Formula & Symmetry & Functional & Im ε$_{inter}$ at ħω = 0.5 eV & Im ε$_{inter}$ at ħω = 0.75 eV & Im ε$_{inter}$ at ħω = 1 eV & Im ε$_{inter}$ at ħω = 1.25 eV & Im ε$_{inter}$ at ħω = 1.5 eV & Im ε$_{inter}$ at ħω = 2 eV \\
\hline
InZn$_{8}$Au$_{2}$ & C2/m & r2SCAN & 124 & 86 & 56 & 48 & 41 & 26 \\
CoMgSi$_{3}$ & Cmmm & r2SCAN & 40 & 29 & 28 & 22 & 16 & 14 \\